formula; space group; case; method; remark; quadrupole coupling eQVzz/h of ⁷⁵As [MHz]
zinc-blende GaAs; F-43m; N on As's site next to O on As's site, charge 0, spin 1/2, about Cs symmetry, nucleus: As with 4 Ga at 2.45 to 2.46 Å, 6.28 Å from the atom with the most spin, mean of 2 alike; r2SCAN on HSE06 geometries; "this charge is never the stable one; rough, as it's sensitive to the k-mesh"; -6.24